First-principles data

hexagonal Hf₃CdB₄ [No. 187]
functional: r2SCAN
mass per unit volume: 11.15 g cm⁻³
energy above the lowest-energy combination of other phases: 23 meV atom⁻¹
energy of cohesion: 6.42 eV atom⁻¹
density of states at the Fermi level: 0.22 per eV per atom

Mg2TaN3 [C2/m]
functional: r2SCAN
calculated Kane energy parameter of the lowest vertical band-to-band transition: 0.00 eV